According to PBE0-D3(BJ), the gas-phase reaction SiF4(thf) → SiF4 + THF (thf: tetrahydrofuran) (remark: not checked against measurements) has a bond dissociation enthalpy at 298 K of 21.3 kJ/mol. At the CCSD(T)//PBE0-D3(BJ) level, the gas-phase reaction Hf(NMe2)3(O2CH) → Hf(NMe2)3 + O2CH (remark: not checked against measurements; a large T1 diagnostic; the program warned about an electronic state) shows a bond dissociation enthalpy at 298 K of 580.7 kJ/mol.